{"formula": "ZnCdAt4", "sg": "I-4", "case": "1 + 1 superlattice", "xc": "DFT (PBEsol)", "electron effective mass m* [m₀]": 0.16}
{"formula": "Ca₂Bi₂O₇", "sg": "C2/m", "xc": "r2SCAN meta-GGA", "electron effective mass m* [m₀]": 0.44}
{"formula": "CaPdO₃", "sg": "Cmcm", "xc": "DFT (PBEsol)", "electron effective mass m* [m₀]": 0.97}
{"formula": "CsAg₂RhF₆", "sg": "R-3", "xc": "r2SCAN meta-GGA", "electron effective mass m* [m₀]": 0.55}
{"formula": "RbYSTe", "sg": "R3m", "xc": "EV93", "electron effective mass m* [m₀]": 0.60}
{"formula": "Na₃Tl₂InO₆", "sg": "C2/m", "xc": "r2SCAN meta-GGA", "electron effective mass m* [m₀]": 0.27}
{"formula": "YScSe₂O₆F₂", "sg": "Pm", "xc": "r2SCAN+D3(BJ)-ATM", "remark": "doubtful", "electron effective mass m* [m₀]": 2.11}
{"formula": "Ca₆Si₂SO", "sg": "C2/m", "xc": "r2SCAN+rVV10", "electron effective mass m* [m₀]": 0.25}